{"compound": "Sr2ScTiO6", "space_group": "C2/m", "method": "DFT-r2SCAN", "average Bader volume of Sr [Å3]": 16.3, "average Bader volume of Sc [Å3]": 7.9, "average Bader volume of Ti [Å3]": 6.6, "average Bader volume of O [Å3]": 13.5}
{"compound": "Rb2Ce2ScS6", "space_group": "C2/m, monoclinic", "method": "r2SCAN+rVV10", "magnetic moment on the cerium atom [Bohr magnetons]": 0.55}